Calculated properties

Q: What does r2SCAN-D4//PBE0-D3(BJ) give for the gas-phase reaction MoOI4 → MoOI3 + I?
A: The bond dissociation enthalpy at 298 K is 87.6 kJ/mol.

Task: estimate the HSE06-D3(BJ)//r2SCAN+rVV10 result for MoCl5 adsorbed on a full inhibitor layer of dichlorodimethylsilane (bound by SiMe2Cl2 + H* → SiC2H6Cl* + HCl; 2.8 per nm²), less one molecule per cell, on amorphous SiO2 with 4.1 OH per nm² (1.45 nm² cell) (remark: not checked against measurements; one patch of a glass that a learned potential made; the slab has a lower form).
Answer: molecular adsorption energy (negative if bound) -0.85 eV

Task: estimate the RPBE + harmonic transition-state theory on rescaled rev-vdW-DF2 geometries and vibrations result for C in-diffusion at Si-terminated IrSi(011) (axes b < a < c, 1.3 C atoms/nm², from its most stable site up to 2.15 Å deep to that 2.15 to 4.3 Å deep) (remark: not checked against measurements; a whole plane shifted sideways, so it may depend on the slab's size).
Answer: log10 of the rate constant in s⁻¹ (200 °C) -2.0, log10 of the rate constant in s⁻¹ (300 °C) 0.6 and log10 of the rate constant in s⁻¹ (400 °C) 2.5

Q: What does PBEsol ΔSCF on r2SCAN+rVV10 geometries give for a C atom (in C2H6N; bonded to 3 H and N; C-N 1.47 Å) of the adsorbed product of the step SiMe3(NMe2) → SiMe3* + NMe2* on clean monoclinic HfO2(-111) slab (adsorbed at an areal density of 0.76/nm²) (remark: not checked against measurements; the product may have lower forms)?
A: The core-level C 1s binding-energy shift (relative to C bonded to 3 H and N in gaseous SiMe3(NMe2)) is -1.12 eV.

Task: estimate the r2SCAN+rVV10 result for pseudomorphic W/Ir(110).
Answer: biaxial misfit strain (positive if stretched) (against fcc (110) at the same volume per atom) -3.7 %

Q: What does r2SCAN+rVV10 give for the reaction Si-N + H2 → Si-H + H-N of one molecule with one Si-N bond in amorphous Si2N2O (at one 1.75 Å bond picked as typical, with the attacked Si bonded to 1 O and 3 N, and the leaving N to 3 Si at angles of 119° and 132° to the bond) (remark: a learned potential made the glass; other bonds change too; the highest of 2 saddles)?
A: The zero-point correction to the transition-state energy (relative to the free gas and the empty glass) is 0.17 eV.

Task: estimate the transition-state theory on RPBE with r2SCAN+rVV10's prefactor result for a lone W adatom at a step of Cu(100) whose edge runs along a close-packed row (remark: the same calculation in r2SCAN+rVV10 missed its lab check on barriers; the adatom is metastable, as it's lower once it enters or rearranges the surface; functionals disagree on its spin).
Answer: rate per path of hopping along the step's foot (25 °C) 330000 s⁻¹, rate per path of hopping along the step's foot (100 °C) 7.7e+06 s⁻¹, rate per path of hopping along the step's foot (250 °C) 2.9e+08 s⁻¹ and rate per path of hopping along the step's foot (400 °C) 2.1e+09 s⁻¹

Task: estimate the DFT (r2SCAN) result for an O atom (bonded to 4 In; to 3 In without the defect; 2.69 Å from the defect) at interstitial H (charge -1; as H on metal; nearest metals In at 1.8 Å, In at 2.1 Å, In at 3.1 Å, In at 3.5 Å and In at 3.7 Å) in amorphous ternary oxide containing indium and gallium in a mole ratio of 3 to 1 (remark: not checked against measurements; a learned potential made the glass; usually not the lowest form at this charge; without the cell's charged background, about 0.2 eV higher per unit of positive charge; with the core hole its sign may differ).
Answer: initial-state O 1s binding-energy shift (relative to its element's mean in the defect-free film) -0.49 eV and initial-state O 1s binding-energy shift (relative to the same atom without the defect) -0.07 eV

Q: What does transition-state theory on PBE0-D3(BJ) give for the gas-phase reaction Mo(OiPr)6 → MoH(OiPr)5 + Me2CO (remark: not checked against measurements)?
A: The log10 of the high-pressure rate constant in s⁻¹ (200 °C) is -7.5, the log10 of the high-pressure rate constant in s⁻¹ (300 °C) is -3.9 and the log10 of the high-pressure rate constant in s⁻¹ (400 °C) is -1.4.

Task: estimate the transition-state theory on optB88-vdW//r2SCAN+rVV10 result for RuO4 adsorbed on a full inhibitor layer of acetic acid (bound by AcOH → C2H3O2* + ½ H2; 7.6 per nm²), less one molecule per cell, on bare ruthenium(0001) (1.57 nm² supercell) (remark: not checked against measurements; its electronic state is in doubt; with estimated vibrations).
Answer: Arrhenius activation energy of molecular desorption (250 °C) 3.57 eV, log10 of the rate constant of molecular desorption in s⁻¹ (150 °C) -24.8, log10 of the rate constant of molecular desorption in s⁻¹ (250 °C) -16.7 and log10 of the rate constant of molecular desorption in s⁻¹ (350 °C) -11.2

Q: What does r2SCAN with a full core hole give for an O atom (of a hydroxyl; neighbours Ga at 2.12 Å (which has 5 O), In at 2.23 Å (6 O), In at 2.27 Å (5 O); H at 0.964 Å; 0.96 Å from the defect) at interstitial H (charge +1; as a hydroxyl; nearest metals In at 2.6 Å, Ga at 2.6 Å, In at 3.0 Å, Ga at 3.0 Å and Zn at 3.5 Å) in low-density amorphous InGaZnO4 (5.53 g/cm³) (broadened by 1 eV, energy scale aligned to the experimental peak of ZnO) (remark: not checked against measurements; a learned potential made the glass; includes a lasting rearrangement of the glass)?
A: The peak cross-section of the O K-edge absorption (1st of 2 peaks) is 1.57 Mb and the peak cross-section of the O K-edge absorption (2nd of 2 peaks) is 0.68 Mb.

Task: estimate the DLPNO-CCSD(T)/CBS//B3LYP-D4 plus ωB97M-V/SMD solvation result for the aqueous oxidation of the Si-Si bond of SiH3-SiH3 (a cluster model of silicon) by H2O2 with HCl (3 further explicit waters, etchant at 1 mol/L, its parts already together, one-step oxidation) (remark: this method missed its lab check).
Answer: Gibbs energy of the reactant complex relative to the separated reactants (25 °C) 35.0 kJ/mol, Gibbs energy of the transition state relative to the separated reactants (2 Si-O bonds form, Si-Si breaks, O-O breaks and H transfer, 25 °C) 134.0 kJ/mol and Gibbs energy of the product complex relative to the separated reactants (25 °C) -486.5 kJ/mol